Simulation summary

We ran r²SCAN on W2RuAg [P4/mmm, No. 123] and found that its volumetric mass density is 15.62 g/cm³, its mean nearest-neighbour (NN) spacing is 2.748 Å, its lattice parameter a is 3.887 Å, its c is 4.058 Å and its average distance from the Ag site to its 12 nearest neighbors is 2.789 Å.

We ran GGA-PBEsol on Al4NAs3 [Pmm2, No. 25] and found that its E_form is -0.51 eV per atom.

When CsSbTe2 [R3m, No. 160] is calculated with HSE, the cell volume per atom is 39.4 Å3/atom.

We ran GGA-PBEsol on CePdAs2 [P4/nmm, No. 129] and found that its DOS within ~0.2 eV of EF is 0.927 states/eV per atom.